Simulation summary

According to r²SCAN, ZrGa₃ in No. 194 has a magnetization M of 0.0 μB/atom.